Calculated properties

[LAK] ordered LiNaSe0.5Te0.5 in P4mm, no. 99: atomic volume = 24.7 Å^3/atom
[DFT (PBEsol)] La2GeCN4F2 in C2/m, no. 12: atomic volume = 14.3 Å^3/atom
[DFT (r2SCAN)] NaAgHgGeSSe3 in P1, no. 1: atomic volume = 26.5 Å^3/atom
[DFT (PBEsol)] Ba2AlNbO6 (barium aluminum niobate) in Fm-3m, no. 225: atomic volume = 12.5 Å^3/atom
[hybrid DFT (HSE06)] Ta2V3W in R-3m, no. 166: atomic volume = 15.4 Å^3/atom
[MACE-MPA-0 (machine-learned potential)] MoCo5 in Cmmm, no. 65: atomic volume = 11.4 Å^3/atom
[r²SCAN+D3(BJ)-ATM] WTiSiN in Pmm2: atomic volume = 12.6 Å^3/atom
[DFT (r2SCAN)] NaAlSiSe4 in I-4: atomic volume = 26.3 Å^3/atom